DFT results

| Formula | Symmetry | Case | Functional | Remark | Result |
|---|---|---|---|---|---|
| In2TiSe5 | C2/m | - | r2SCAN | - | density ρ 5.34 g cm⁻³; E_compound − E_competing phases 76 meV/atom; cohesive energy of the solid 3.61 eV/atom |
| orthorhombic iron aluminum nitride (FeAlN2) | Pna21 | - | HSE06 | - | calculated bandgap energy 3.3 eV |
| triclinic Lu4Sc9Si2S11 | P-1 | wavelength: 555, thickness: 200 | r2SCAN, for the best-conducting or the mean polarisation | - | lowest plasmon energy for the most conductive or the average polarisation 1.89 eV |
| HfZr7O12S4 | P2221 | temperature: 300 | Boltzmann equation in r2SCAN | - | r²SCAN-calculated mean κph at 300 K 3.14 W/mK; mean fractional phonon linewidth ⟨Γ/ω⟩ at T = 300 K from r²SCAN 3.6 %; off-diagonal share of the lattice thermal conductivity at 300 K from r2SCAN Boltzmann transport 31.51 % |
| orthorhombic Na3CaFe2(PO4)3 | Cmcm | - | HSE06, on the structure from r2SCAN+U | - | optical permittivity ε_opt 2.74 |
| MgZnSe4 | P21/c | - | HSE06 | - | calculated bandgap energy 1.9 eV |
| SrGa2O4 | Pnma | (011) surface | r2SCAN | - | surface energy per unit area 1.1 J m-2 |
| trigonal Ru-Rh-Be-Al compound RuRh3Be16Al4 | P3m1 | - | r2SCAN | - | αV/3 at 300 K (r2SCAN, full QHA) 9.1 ppm/K; proportion of the positive part of the thermal expansion coefficient α at 300 K cancelled by phonons with Grüneisen parameter γ < 0, from the r2SCAN functional 0.00 % |
| NaLiLu2Fe2H12 | P-4m2 | temperature: 300 | Boltzmann equation in PET-MAD, on a structure that the potential relaxed and DFT didn't | - | MLIP-BTE fraction of phonon thermal conductivity arising from intermode tunneling at 300 K 4.00 %; Γ_4ph/Γ_total of heat-carrying modes (300 K, BTE, ML potential) 9.0 %; MFP below which phonons contribute 50% of κ_lat at 300 K (ML potential, BTE) 31.5 nm; MLIP lattice thermal conductivity in the a direction at 300 K from the phonon BTE 5.29 W/mK; BTE-calculated LTC along the b axis at 300 K using a machine-learning force field (MLFF) 5.29 W/mK; lattice thermal conductivity along the c axis at 300 K (BTE, MLIP) 4.74 W/mK |
| tetragonal Zr-Zn compound Zr5Zn4 | I4/mmm | (103) surface | r2SCAN | - | surface energy per unit area 2.0 J m-2 |
| tetragonal cesium sodium arsenide (CsNa2As4) | P4/mmm | - | r2SCAN, for the best-conducting or the mean polarisation | - | lowest plasmon energy for the most conductive or the average polarisation 4.73 eV |
| trigonal Co-Ga compound CoGa | P-31m | - | r2SCAN | the magnetic order is undecided | magnetic moment per atom 0.2 μ_B/atom |
| orthorhombic strontium cadmium oxide (SrCdO2) | Pmmn | - | r2SCAN | - | compression modulus 114 GPa |
| cubic scandium zirconium nitride (Sc20Zr7N26) | Fm-3m | - | r2SCAN | - | calculated bandgap energy 0.0 eV |
| tetragonal W-Cu-Al compound W8CuAl5 | P4/mmm | - | r2SCAN | - | magnetic moment per atom 0.0 μ_B/atom |
| tetragonal nickel platinum sulfide (NiPt4S5) | P42/mmc | - | HSE06 | - | calculated bandgap energy 1.5 eV |